Calculated properties

| Compound | Symmetry | System | Theory | Result | expt. |
|---|---|---|---|---|---|
| CaRhAg | Imma | - | PBEsol | formation energy -0.29 eV/atom | - |
| GdCo3B2 | P6/mmm | - | HSE06 | calculated band gap 0.00 eV | - |
| Sr$_{2}$Li$_{2}$CoO$_{2}$S$_{2}$ | I4/mmm | uniaxially strained by -0.75% along [001] | PBEsol | density of states within about 0.2 eV of the Fermi level 0.310 states/eV per atom; spin polarisation near the Fermi level -71.50 %; largest spin moment on one atom 1.646 μB; energy relative to the unstrained cell 0.309 meV/atom; uniaxial stress, positive in tension -0.607 GPa | - |
| AlY$_{2}$LuO$_{6}$ | P3m1 | - | SCAN+rVV10 | mean electron effective mass 0.50 m_e | - |
| Rh$_{3}$Ru | Pm-3m | - | PBEsol | density of states within about 0.2 eV of the Fermi level 1.180 states/eV per atom; mean Fermi velocity 5.235 10⁵ m/s | - |
| Bi4SeTe5 | C2/m | - | rVV10 | bulk modulus 34 GPa | - |
| KIrTe$_{2}$ | P-3m1 | - | optB88-vdW | elastic Debye temperature 217.6 K | - |
| LaLuO$_{3}$ | P6$_{3}$/mmc | - | PBEsol | static dielectric constant 18.6 | LaLuO3 (perovskite, Pnma): static permittivity = 22 (single crystal) |
| ordered Ba$_{0.5}$Sr$_{0.5}$AgZn | P-3m1 | - | r²SCAN | phonon-limited resistivity at 300 K 21.6 μΩ cm | - |
| La$_{4}$Ti$_{3}$O$_{12}$ | R-3 | (11-20) biaxial strain, ε$_{∥}$ = +2.4%, ε$_{⊥}$ = 0 | r²SCAN | lowest optical phonon at the zone centre (negative if imaginary) 57.70 cm⁻¹; mean electronic relative permittivity 5.428; long-wavelength refractive index (mean over directions) 2.330 | - |
| CdSiAs$_{2}$ | P-4m2 | - | PBEsol | elastic constant C33 104.0 GPa; elastic constant C44 35.48 GPa; Poisson's ratio (Hill average) 0.329; longitudinal speed of sound in a polycrystal 4.427 km/s; transverse speed of sound in a polycrystal 2.235 km/s; elastic Debye temperature 259.0 K | - |
| GdHBr$_{2}$ | P6$_{3}$/mmc | - | r2SCAN+D3(BJ) | volume 22.6 Å³/atom | - |